DFT results

## Ag2MgSiTe4 (No. 40)
PBEsol results
ρ: 5.290 g/cm³
mean nearest-neighbor separation: 2.633 Å
unit-cell edge length a: 9.384 Å
length of lattice vector b: 8.759 Å
c-axis length: 11.89 Å

## ordered Sn1.5Ge1.5N4 (No. 146), -1.6% (0001) biaxial strain
PBEsol results
unit-cell edge length a: 9.896 Å
c-axis length: 6.294 Å
ρ: 6.402 g/cm³
mean nearest-neighbor separation: 1.889 Å
shortest Sn–neighbor distance in the first coordination shell: 1.983 Å
longest Sn–neighbour distance in the first coordination sphere: 2.038 Å

## SnCuO2 (No. 129)
PBE results
formation energy: -0.82 eV/atom

## Mg2AsI (No. 160), +3% axial strain along [11-20] at fixed cross-section
PBEsol results
mean nearest-neighbor separation: 2.620 Å
shortest I–neighbor distance in the first coordination shell: 2.945 Å
longest I–neighbour distance in the first coordination sphere: 3.336 Å

## HfSiO4 (F-43m)
PET-OMat-S (machine-learned potential) results
K_0: 108 GPa

## ordered Sc0.5In0.5N (No. 123)
r2SCAN results
CBM effective mass: 0.13 m_e

## ordered InGa0.5Al0.5O3 (No. 146), +2.4% (0001) biaxial strain
HSE06@PBE results
calculated minimum direct band gap: 3.557 eV

## Ni4PdPtFe2 (No. 47), +1% (001) biaxial strain
PBEsol results
total magnetic moment per atom: 1.17 μB per atom